{"compound": "wurtzite AlN", "space_group": "P6_3mc", "system": "boron atom occupying an aluminum lattice site paired with a missing aluminum atom, charge -1, spin 1, about C1 symmetry, nucleus: B with 4 N at 1.59 to 1.66 Å, part of the defect, 1.59 Å from the atom with the most spin", "method": "r2SCAN on HSE06 geometries", "remark": "in a test radical the isotropic part was over 25% off the all-electron value", "isotropic ¹¹B hyperfine coupling a [MHz]": -13.4, "axial ¹¹B hyperfine coupling b (A∥ = a + 2b) [MHz]": 1.22}
{"compound": "BN", "space_group": "F-43m", "system": "cobalt atom occupying a boron lattice site, charge +1, spin 1/2, about Cs symmetry, nucleus: B with 4 N at 1.55 to 1.56 Å, 2.64 Å from the atom with the most spin, mean of 2 alike", "method": "r2SCAN on HSE06 geometries", "remark": "in a test radical the isotropic part was over 25% off the all-electron value", "isotropic ¹¹B hyperfine coupling a [MHz]": 5.88, "axial ¹¹B hyperfine coupling b (A∥ = a + 2b) [MHz]": 1.27}